When an O atom (bonded to 1 In, 1 Ga and 2 Zn at 1.80 to 2.23 Å) in amorphous phase of InGaZnO4 (3 K/ps quench) (undefected host, quenched structure no. 8) is calculated with HSE06 on r2SCAN geometries (remark: such values missed their lab check; a learned potential made the glass), the electric quadrupole coupling constant C_Q of the O-17 nucleus is -2.75 MHz.